Q: What does TASK give for interstitial carbon near the 4H-SiC(112̄0)/SiO₂ interface (0.9 Å into the 4H-SiC from interface 1, bonded to 1 C + 2 Si at charge +2, bonded to 1 C + 3 Si at charge -2) (remark: one site in one model; one charge is only metastable; a lower state of another sort isn't counted; not converged with the cell's size; the same calculation in HSE06 missed its lab check)?
A: The transition level above valence band of 4H-SiC (-1/-2) is 3.05 eV.

Q: What does r2SCAN on r2SCAN+rVV10 geometries give for an N atom (in C7H20NSi, which has no bond to the surface; bonded to H, 2 C and Si) of reacted SiMe3(NEt2) (turned into C7H20NSi (with H from the slab, with no bond to the surface)) on Ru(0001) with 1 ML of H in fcc sites (coverage 0.99 per nm²) (remark: other products may be lower; the hole is probably overscreened in this small cell; a charge-transfer final state, so the main line may lie higher)?
A: The Bader charge of N (with the core hole, counting its charge) is -1.32 e and the adsorbate's gain of Bader electrons with the core hole (which overstates the charge transfer) is 0.46.